At the r²SCAN level, Be_Ti in lead zirconate titanate 50/50 (Pb2ZrTiO6) (R3m) (remark: this charge state isn't settled) shows a Bader charge on Be for defect charge state q = -2 of 1.76 e.